Calculated properties

Tb2Pd2In in P4/mbm
functional: r2SCAN meta-GGA
energy of formation: -0.9 eV/atom

Cs2SnH2F4 in C2/m
functional: r2SCAN+rVV10
energy of formation: -2.2 eV/atom

2H-NbSe2
functional: r2SCAN+D4
energy of formation: -1.0 eV/atom

Ca2MgPN in Ima2
functional: r2SCAN meta-GGA
energy of formation: -1.1 eV/atom

GaB2P3O12 in C2
functional: r2SCAN meta-GGA
energy of formation: -2.4 eV/atom

KTlTe3 in C2/c
functional: r2SCAN+rVV10
energy of formation: -0.5 eV/atom

HgTl4P2 in R-3m
functional: r2SCAN meta-GGA
energy of formation: 0.1 eV/atom

Rb2TlGe3F9 in P3m1
functional: r2SCAN meta-GGA
energy of formation: -2.4 eV/atom

BiTaBr2F6 in C2
functional: r2SCAN+rVV10
energy of formation: -2.6 eV/atom

NaSmNiO4 in I4mm
functional: r2SCAN meta-GGA
energy of formation: -2.1 eV/atom

Ga3AsS3 in Pmn21
functional: r2SCAN meta-GGA
energy of formation: -0.7 eV/atom

NaAu3Te2 in R-3m
functional: r2SCAN meta-GGA
energy of formation: -0.3 eV/atom

RbBr3 in P21
functional: r2SCAN meta-GGA
energy of formation: -1.1 eV/atom
experiment: RbBr3 (Pnma): formation enthalpy -100 kcal/mol (298 K)

LiSbTeO6 in P312
functional: r2SCAN+rVV10
energy of formation: -1.5 eV/atom

W18BeAl2Si3 in Pmmm
functional: r2SCAN meta-GGA
energy of formation: -0.1 eV/atom

β-TiCl3
functional: rev-vdW-DF2
energy of formation: -1.8 eV/atom
experiment: TiCl3 (phase not stated): formation enthalpy -172.3 kcal/mol (298 K, reduction equilibria)

NbO2 in P21/c
functional: r2SCAN+rVV10
energy of formation: -2.8 eV/atom
experiment: NbO2 (I41/a): formation enthalpy -796.2 kJ/mol (298 K)

NaSbF6 in P312
functional: r2SCAN meta-GGA
energy of formation: -2.7 eV/atom
experiment: NaSbF6 (Fm-3m): formation enthalpy -2060 kJ/mol, or -2.669 eV/atom (298 K)

NbMoSb in I4/mmm
functional: r2SCAN meta-GGA
energy of formation: -0.1 eV/atom

MgPd6SnB in P42/mmc
functional: r2SCAN meta-GGA
energy of formation: -0.5 eV/atom

ordered HfBr0.5Cl0.5 in R3m
functional: DFT (PBE)
energy of formation: -1.1 eV/atom

tetragonal CsAuI3 perovskite in I4/mmm
functional: r2SCAN+rVV10
energy of formation: -0.8 eV/atom

K3CuMo2O8 in C2
functional: r2SCAN meta-GGA
energy of formation: -2.0 eV/atom

K2Cu2Te5 in Cmcm
functional: r2SCAN+rVV10
energy of formation: -0.5 eV/atom

Na2BeF4 in I4/m
functional: r2SCAN meta-GGA
energy of formation: -3.2 eV/atom

NiRuIr in Imm2
functional: r2SCAN meta-GGA
energy of formation: 0.0 eV/atom

monoclinic Na2ZrCl6
functional: r2SCAN+rVV10
energy of formation: -2.2 eV/atom
experiment: Na2ZrCl6 (P-3m1): formation enthalpy -1835 kJ/mol (298 K)

ZrNiSi3 in Cmmm
functional: r2SCAN meta-GGA
energy of formation: -0.6 eV/atom

LaCdAsI2 in R3m
functional: r2SCAN+rVV10
energy of formation: -1.1 eV/atom

TlF in Fm-3m
functional: optB86b-vdW
energy of formation: -1.8 eV/atom
experiment: formation enthalpy -326 kJ/mol (NaCl type)

Li2GeO3 in Cmc21
functional: PBE0
energy of formation: -2.0 eV/atom

SrPdAg4 in P-6m2
functional: r2SCAN meta-GGA
energy of formation: -0.3 eV/atom